Compound & Symmetry & System & Theory & AFM transition temperature T_N from linear-response J_ij [K] \\
\hline
Li4FeSb2 & #91 & transition: Néel & r2SCAN linear response, Monte Carlo & 404 \\
Mg2MnSbN & #123 & transition: Néel & r2SCAN linear response, Monte Carlo & 296 \\